Calculated properties

Calculations on gaseous RuOCl2 (name: dichlorooxoruthenium) with PBE0-D3(BJ)//ωB97X-D3(BJ) (remark: not checked against measurements) yield an E(neutral) − E(anion) at the anion's equilibrium geometry of 3.15 eV.